Calculated properties

| formula | symmetry | case | method | remark | result |
|---|---|---|---|---|---|
| 4H-carborundum | - | nearest-neighbor S_C–V_C pair, C(h) and C(k) sites, total magnetization 1 μ_B (q = +3) and 0 μ_B (q = +2) | HISS | the pair isn't bound at some charges; such values missed their lab check | relaxation energy in charge state +3, from the equilibrium geometry of charge state +2 0.66 eV; Huang–Rhys factor S for relaxation in charge state +3 from the geometry of charge state +2 14; effective vibrational energy ħΩ of the charge +3 state along the +3/+2 configuration coordinate 42 meV; relaxation energy in charge state +2, from the equilibrium geometry of charge state +3 0.65 eV; Huang–Rhys factor S for relaxation in charge state +2 from the geometry of charge state +3 13; effective vibrational energy ħΩ of the charge +2 state along the +3/+2 configuration coordinate 44 meV |
| bixbyite In2O3 | Ia-3 | Au on In's site, on the In site with 6 O neighbours at a mean 2.18 Å, net spin 1 μB at charge +1 and 0 μB at charge 0, in a metastable form at charge 0 | DD-r2SCAN | one charge is never the lowest (negative U); such values missed their lab check | relaxation energy in charge state +1, from the equilibrium geometry of charge state 0 1.14 eV; Huang–Rhys factor S for relaxation in charge state +1 from the geometry of charge state 0 29; effective vibrational energy ħΩ of the charge +1 state along the +1/0 configuration coordinate 35 meV; relaxation energy in charge state 0, from the equilibrium geometry of charge state +1 1.28 eV; Huang–Rhys factor S for relaxation in charge state 0 from the geometry of charge state +1 40; effective vibrational energy ħΩ of the charge 0 state along the +1/0 configuration coordinate 28 meV |
| wurtzite beryllia | - | B_Be defect, total magnetization (μB): 0 for q = +1, 1 for q = 0 | HISS | one charge is never the lowest (negative U); from an extrapolated curve; such values missed their lab check | relaxation energy in charge state 0, from the equilibrium geometry of charge state +1 3.94 eV |
| B1 magnesia | - | B_Mg defect, total magnetization (μB): 1 for q = 0, 0 for q = -1 | HSE | from an extrapolated curve; such values missed their lab check | relaxation energy in charge state -1, from the equilibrium geometry of charge state 0 1.64 eV |
| diamond cubic elemental silicon | - | nearest-neighbor B_Si–Fe_i pair, total magnetization (μB): 4 for q = +1, 3 for q = 0 | HSE | such values missed their lab check | relaxation energy in charge state +1, from the equilibrium geometry of charge state 0 0.09 eV; Huang–Rhys factor S for relaxation in charge state +1 from the geometry of charge state 0 3.8; effective vibrational energy ħΩ of the charge +1 state along the +1/0 configuration coordinate 25 meV; relaxation energy in charge state 0, from the equilibrium geometry of charge state +1 0.10 eV; Huang–Rhys factor S for relaxation in charge state 0 from the geometry of charge state +1 3.9; effective vibrational energy ħΩ of the charge 0 state along the +1/0 configuration coordinate 26 meV |
| cubic yttrium(III) oxide | Ia-3, #206 | Bi_Y defect, 6-coordinate Y site, mean Y–O bond length 2.28 Å, spin-only moments 1 μB (charge -3) and 0 μB (charge -4) | HSE | one charge is never the lowest (negative U); it has rearranged away from the named sites; the same atoms are lower as another defect; such values missed their lab check | relaxation energy in charge state -3, from the equilibrium geometry of charge state -4 1.01 eV; Huang–Rhys factor S for relaxation in charge state -3 from the geometry of charge state -4 35; effective vibrational energy ħΩ of the charge -3 state along the -3/-4 configuration coordinate 23 meV; relaxation energy in charge state -4, from the equilibrium geometry of charge state -3 1.10 eV; Huang–Rhys factor S for relaxation in charge state -4 from the geometry of charge state -3 38; effective vibrational energy ħΩ of the charge -4 state along the -3/-4 configuration coordinate 24 meV |
| beta-Ga2O3 | C2/m | Ti on Ga's site next to interstitial H, on the Ga site with 6 O neighbours at a mean 2.00 Å, net spin 0 μB at charge +2 and 1 μB at charge +1, in a metastable form at charge +1 | HISS | the pair isn't bound at some charges; such values missed their lab check | relaxation energy in charge state +2, from the equilibrium geometry of charge state +1 1.16 eV; Huang–Rhys factor S for relaxation in charge state +2 from the geometry of charge state +1 19; effective vibrational energy ħΩ of the charge +2 state along the +2/+1 configuration coordinate 56 meV; relaxation energy in charge state +1, from the equilibrium geometry of charge state +2 1.20 eV; Huang–Rhys factor S for relaxation in charge state +1 from the geometry of charge state +2 21; effective vibrational energy ħΩ of the charge +1 state along the +2/+1 configuration coordinate 54 meV |
| rutile stannic oxide | - | Pt_Sn defect, total magnetization (μB): 1 for q = +1, 0 for q = 0 | HSE | such values missed their lab check | relaxation energy in charge state +1, from the equilibrium geometry of charge state 0 0.68 eV; Huang–Rhys factor S for relaxation in charge state +1 from the geometry of charge state 0 12; effective vibrational energy ħΩ of the charge +1 state along the +1/0 configuration coordinate 48 meV; relaxation energy in charge state 0, from the equilibrium geometry of charge state +1 0.74 eV; Huang–Rhys factor S for relaxation in charge state 0 from the geometry of charge state +1 12; effective vibrational energy ħΩ of the charge 0 state along the +1/0 configuration coordinate 52 meV |
| zinc-blende Si0.5Ge0.5 | - | nearest-neighbor Ga_Si–V_Ge pair, atomically ordered alloy, net magnetization 1 μB/cell (q = 0), 2 μB/cell (q = -1) | HISS | the same atoms are lower as another defect; the spin is unsure; such values missed their lab check | relaxation energy in charge state 0, from the equilibrium geometry of charge state -1 0.13 eV; Huang–Rhys factor S for relaxation in charge state 0 from the geometry of charge state -1 13; effective vibrational energy ħΩ of the charge 0 state along the 0/-1 configuration coordinate 10 meV; relaxation energy in charge state -1, from the equilibrium geometry of charge state 0 0.23 eV; Huang–Rhys factor S for relaxation in charge state -1 from the geometry of charge state 0 20; effective vibrational energy ħΩ of the charge -1 state along the 0/-1 configuration coordinate 12 meV |
| wurtzite zinc(II) oxide | - | nearest-neighbor Cu_Zn–V_Zn pair, overall spin moment 2 μB when the defect charge is -1, 1 μB when it is -2, metastable arrangement when it is -1 | DD-r2SCAN | such values missed their lab check | relaxation energy in charge state -1, from the equilibrium geometry of charge state -2 0.66 eV; Huang–Rhys factor S for relaxation in charge state -1 from the geometry of charge state -2 23; effective vibrational energy ħΩ of the charge -1 state along the -1/-2 configuration coordinate 23 meV; relaxation energy in charge state -2, from the equilibrium geometry of charge state -1 0.84 eV; Huang–Rhys factor S for relaxation in charge state -2 from the geometry of charge state -1 26; effective vibrational energy ħΩ of the charge -2 state along the -1/-2 configuration coordinate 27 meV |
| monoclinic zirconium oxide | - | Pt_Zr defect, total magnetization (μB): 0 for q = 0, 1 for q = -1 | r²SCAN | one charge is never the lowest (negative U); such values missed their lab check | relaxation energy in charge state 0, from the equilibrium geometry of charge state -1 1.33 eV; Huang–Rhys factor S for relaxation in charge state 0 from the geometry of charge state -1 24; effective vibrational energy ħΩ of the charge 0 state along the 0/-1 configuration coordinate 50 meV; relaxation energy in charge state -1, from the equilibrium geometry of charge state 0 1.17 eV; Huang–Rhys factor S for relaxation in charge state -1 from the geometry of charge state 0 25; effective vibrational energy ħΩ of the charge -1 state along the 0/-1 configuration coordinate 41 meV |
| beta-Si3N4 | P63/m | B on Si's site next to O on N's site, on the N site with 3 Si neighbours at a mean 1.74 Å, net spin 1 μB at charge -1 and 0 μB at charge -2, in a metastable form at charge -1 | HSE | one charge is never the lowest (negative U); the pair isn't bound at some charges; such values missed their lab check | relaxation energy in charge state -1, from the equilibrium geometry of charge state -2 1.73 eV; Huang–Rhys factor S for relaxation in charge state -1 from the geometry of charge state -2 32; effective vibrational energy ħΩ of the charge -1 state along the -1/-2 configuration coordinate 50 meV; relaxation energy in charge state -2, from the equilibrium geometry of charge state -1 1.70 eV; Huang–Rhys factor S for relaxation in charge state -2 from the geometry of charge state -1 26; effective vibrational energy ħΩ of the charge -2 state along the -1/-2 configuration coordinate 62 meV |
| α-quartz GeO2 | P3121 | vacancy of Ge, net spin 0 μB at charge 0 and 1 μB at charge -1, in a metastable form at charge -1 | r²SCAN | one charge is never the lowest (negative U); from an extrapolated curve; such values missed their lab check | relaxation energy in charge state -1, from the equilibrium geometry of charge state 0 1.52 eV; Huang–Rhys factor S for relaxation in charge state -1 from the geometry of charge state 0 82 |
| ordered Hf0.5Zr0.5O2 | Pc, #7 | N_i defect, total magnetization (μB): 0 for q = +1, 1 for q = 0 | r²SCAN | from an extrapolated curve; such values missed their lab check | relaxation energy in charge state 0, from the equilibrium geometry of charge state +1 3.63 eV |
| hexagonal lanthanum(III) oxide | - | substitutional vanadium on the lanthanum site, total magnetization (μB): 2 for q = 0, 3 for q = -1 | DD-r2SCAN | such values missed their lab check | relaxation energy in charge state 0, from the equilibrium geometry of charge state -1 2.41 eV |
| monoclinic hafnium dioxide | P2_1/c, #14 | nearest-neighbor Sr_Hf–Li_i pair, total magnetization (μB): 0 for q = +1, 1 for q = 0 | r²SCAN | one charge is never the lowest (negative U); from an extrapolated curve; such values missed their lab check | relaxation energy in charge state +1, from the equilibrium geometry of charge state 0 3.29 eV |
| cubic gallium(III) arsenide | - | nearest-neighbor S_As–V_As pair, total magnetization (μB): 0 for q = 0, 1 for q = -1 | DD-r2SCAN | the same atoms are lower as another defect; it has rearranged away from the named sites; such values missed their lab check | relaxation energy in charge state 0, from the equilibrium geometry of charge state -1 0.39 eV; relaxation energy in charge state -1, from the equilibrium geometry of charge state 0 0.84 eV |
| tetragonal strontium titanium oxide | I4/mcm, #140 | Ag_Ti defect, total magnetization (μB): 2 for q = -1, 1 for q = -2 | HISS | depends on the cell's size; may include a distortion of the host itself; such values missed their lab check | relaxation energy in charge state -1, from the equilibrium geometry of charge state -2 1.11 eV; Huang–Rhys factor S for relaxation in charge state -1 from the geometry of charge state -2 40; effective vibrational energy ħΩ of the charge -1 state along the -1/-2 configuration coordinate 22 meV; relaxation energy in charge state -2, from the equilibrium geometry of charge state -1 1.16 eV; Huang–Rhys factor S for relaxation in charge state -2 from the geometry of charge state -1 42; effective vibrational energy ħΩ of the charge -2 state along the -1/-2 configuration coordinate 22 meV |
| wurtzite GaN | P63mc | F on N's site next to S on N's site, net spin 1 μB at charge +2 and 0 μB at charge +1 | HISS | one charge is never the lowest (negative U); the pair isn't bound at some charges; such values missed their lab check | relaxation energy in charge state +2, from the equilibrium geometry of charge state +1 1.15 eV; Huang–Rhys factor S for relaxation in charge state +2 from the geometry of charge state +1 47; effective vibrational energy ħΩ of the charge +2 state along the +2/+1 configuration coordinate 22 meV; relaxation energy in charge state +1, from the equilibrium geometry of charge state +2 1.25 eV; Huang–Rhys factor S for relaxation in charge state +1 from the geometry of charge state +2 38; effective vibrational energy ħΩ of the charge +1 state along the +2/+1 configuration coordinate 31 meV |
| diamond-cubic germanium | Fd-3m, #227 | Au_Ge defect | r2SCAN with HSE06 band edges | an unsure finite-size correction; unreliable, as a larger cell changes the relaxation energy greatly; this method missed its lab check on levels | lattice relaxation energy for electron capture by the 0 charge state 0.17 eV |
| α-aluminium oxide | R-3c, #167 | Ag_Al defect, total magnetization (μB): 1 for q = +1, 2 for q = 0 | HISS | such values missed their lab check | relaxation energy in charge state +1, from the equilibrium geometry of charge state 0 1.13 eV; Huang–Rhys factor S for relaxation in charge state +1 from the geometry of charge state 0 16; effective vibrational energy ħΩ of the charge +1 state along the +1/0 configuration coordinate 60 meV; relaxation energy in charge state 0, from the equilibrium geometry of charge state +1 1.28 eV; Huang–Rhys factor S for relaxation in charge state 0 from the geometry of charge state +1 18; effective vibrational energy ħΩ of the charge 0 state along the +1/0 configuration coordinate 61 meV |
| alpha-quartz silicon dioxide | P3_221, #154 | nearest-neighbor Mg_Si–V_O pair, total magnetization (μB): 1 for q = +1, 0 for q = 0 | HISS | such values missed their lab check | relaxation energy in charge state +1, from the equilibrium geometry of charge state 0 1.36 eV; Huang–Rhys factor S for relaxation in charge state +1 from the geometry of charge state 0 30; effective vibrational energy ħΩ of the charge +1 state along the +1/0 configuration coordinate 37 meV; relaxation energy in charge state 0, from the equilibrium geometry of charge state +1 1.67 eV; Huang–Rhys factor S for relaxation in charge state 0 from the geometry of charge state +1 33; effective vibrational energy ħΩ of the charge 0 state along the +1/0 configuration coordinate 45 meV |
| wurtzite aluminium nitride | P6_3mc, #186 | Mo_Al defect, total magnetization (μB): 1 for q = +2, 2 for q = +1 | r²SCAN | such values missed their lab check | relaxation energy in charge state +2, from the equilibrium geometry of charge state +1 0.71 eV; Huang–Rhys factor S for relaxation in charge state +2 from the geometry of charge state +1 9.5; effective vibrational energy ħΩ of the charge +2 state along the +2/+1 configuration coordinate 66 meV; relaxation energy in charge state +1, from the equilibrium geometry of charge state +2 0.72 eV; Huang–Rhys factor S for relaxation in charge state +1 from the geometry of charge state +2 9.9; effective vibrational energy ħΩ of the charge +1 state along the +2/+1 configuration coordinate 65 meV |
| hafnon (hafnium orthosilicate) | - | Co_Hf defect, total magnetization (μB): 4 for q = -1, 3 for q = -2 | r²SCAN | such values missed their lab check | relaxation energy in charge state -1, from the equilibrium geometry of charge state -2 0.82 eV; Huang–Rhys factor S for relaxation in charge state -1 from the geometry of charge state -2 18; effective vibrational energy ħΩ of the charge -1 state along the -1/-2 configuration coordinate 35 meV; relaxation energy in charge state -2, from the equilibrium geometry of charge state -1 0.87 eV; Huang–Rhys factor S for relaxation in charge state -2 from the geometry of charge state -1 20; effective vibrational energy ħΩ of the charge -2 state along the -1/-2 configuration coordinate 33 meV |